Calculated properties

Formula  Symmetry  Case  Functional  Defect formation energy [eV]
K2BaMnV2O8  P-3m1  neutral vanadium vacancy defect, 28-atom supercell, referenced to the pure elements  r2SCAN+rVV10  9.82